(OH + H)/Si(100)-(2×1) (1 OH and 1 H per dimer, all OH on the same side of the row), reaction O-H* + Ru(EtCp)2 → O-Ru(EtCp)* + EtCpH (Ru(EtCp)2 = bis(ethylcyclopentadienyl)ruthenium) at a full inhibitor layer of (dimethylamino)trimethylsilane (bound by SiMe3(NMe2) + H* → SiC3H9* + C2H7N; 3.4 per nm²), less one molecule per cell,, 1.18 nm² supercell by optB88-vdW//r²SCAN+rVV10 (remark: not checked against measurements; the separated products may be too high) -> overall reaction energy, separated reactants to separated products 1.71 eV
surface-hydroxylated m-HfO2(-111) (2.3 OH_t and 2.3 OH_br per nm²), O atom (in C3H5O2; bonded to C, and to Hf of the surface; one of 2 alike) of reacted EtCOOH (split into C3H5O2 (on Hf) and H (on O)), coverage = 0.76/nm2 by PBEsol ΔSCF on r²SCAN+rVV10 geometries (remark: not checked against measurements; other products may be lower) -> core-level O 1s binding-energy shift (relative to O bonded to C in gaseous EtCOOH) -0.99 eV